Computed values

Compound, Symmetry, Theory, Remark, Energy of mixing from Y3PS2 and La3PS2 in the C2/m structure [meV/atom]
La5 P2 S4 Y1, "P1, #1", N12, doubtful: it includes the strain energy of another functional's geometry, 9.151